Simulation summary

Q: What does harmonic transition-state theory on r2SCAN+rVV10//rev-vdW-DF2 give for the reaction CH2C(O)CHC(C)O* + O* → CHC(O)CHC(C)O* + OH* on Rh(211) (remark: the same calculation in rev-vdW-DF2 missed its lab check on barriers; the slab's lower magnetic state isn't used)?
A: The log10 of the forward rate constant in s⁻¹ at 200 °C, per site at unit coverages is -4.3, the log10 of the forward rate constant in s⁻¹ at 300 °C, per site at unit coverages is -1.2, the log10 of the forward rate constant in s⁻¹ at 400 °C, per site at unit coverages is 0.9 and the log10 of the reverse reaction rate per site in s⁻¹ at unit coverages and 300 °C is -1.9.

Q: What does scalar-relativistic r2SCAN give for a pair of neutral Ni and Bi atoms in vacuum (lowest state found, φ defined by V(r) = (Z_1Z_2e²/4πε_0r)φ(r)) (remark: not checked against measurements; lacks spin-orbit coupling, which matters here)?
A: The screening function at an interatomic distance of 1 Å is 0.00587, the screening function at an interatomic distance of 1.1 Å is 0.00405, the screening function at an interatomic distance of 1.2 Å is 0.00278, the screening function at an interatomic distance of 1.3 Å is 0.00189, the screening function at an interatomic distance of 1.4 Å is 0.00128 and the screening function at an interatomic distance of 1.5 Å is 0.000848.

Task: estimate the r2SCAN meta-GGA result for diffusion of interstitial Au in beta-Ga2O3 (No. 12) (path: the lowest for long-range travel along one line, charge +1) (remark: not checked against measurements).
Answer: E_m 0.70 eV, ΔV_m (> 0 if the migration barrier rises under compression) 0.3 Å3, ∂E_m/∂ε_biax in the (001) plane, tensile strain positive 18 meV/% and dE_m/dε (uniaxial stress ∥ [100], tensile ε > 0) -21 meV/%

Task: estimate the r2SCAN + T-matrix and Boltzmann transport result for Mg incorporated on the In sublattice (Mg_In) in InP (-1 charge state, 1 × 10²⁰ defects per cm³, excluding phonon scattering by free carriers) (remark: this method missed its lab check on dopants that give free carriers; the defect's scattering is probably a little low; the change in the bonds probably reaches beyond the atoms calculated).
Answer: 200 K lattice thermal conductivity 44.9 W/m·K, 400 K lattice thermal conductivity 24.9 W/m·K and 600 K lattice thermal conductivity 16.6 W/m·K

Q: What does ωB97M-V//ωB97X-D3(BJ) give for non-resonant production of the Be⁺/S⁻ ion pair by electron impact on gaseous BeS (remark: not checked against measurements)?
A: The thermochemical threshold at 0 K is 10.21 eV.

Task: estimate the r2SCAN+rVV10//rev-vdW-DF2 result for AlH(N(CH3)2)/RhAl(110) (Al/Rh termination) (remark: the same calculation in rev-vdW-DF2 missed its lab check).
Answer: formation energy w.r.t. Al(s) + CH4(g) + NH3(g) + H2(g) -0.45 eV

Task: estimate the PBEsol ΔSCF on r2SCAN geometries result for the Hf–vacancy complex (Hf_In–V_In) in c-In2O3 (charge -2, on the In site with 6 O at 2.18 Å and the In site with 6 O at 2.13 to 2.23 Å, atom: Hf with 6 O at 1.97 to 2.24 Å, part of the defect) (remark: such values missed their lab check, which had only other elements; the frozen core may make Hf's shifts 10 to 20% too large).
Answer: Hf 4f core-level binding energy shift relative to substitutional Hf on the In site in charge state +1 -1.29 eV

Task: estimate the ωB97M-V//ωB97X-D3(BJ) result for the gas-phase dissociative ionization e⁻ + Ru(acac)2(CO) → Ru(acac)2⁺ + CO + 2 e⁻ (acac: acetylacetonato) (remark: not checked against measurements).
Answer: thermochemical threshold at 0 K 8.08 eV